First-principles data

cubic HfPtSi (space group No. 216); vdW-DF-cx; calculated E$_{g}$ (direct) 2.113 eV